vdW-DF3-opt2 predicts that the (110) surface of orthorhombic BaSrZnP2 (barium strontium zinc phosphide) in #36 (film thickness 8.2 Å) has a CBM depth below vacuum of 2.21 eV.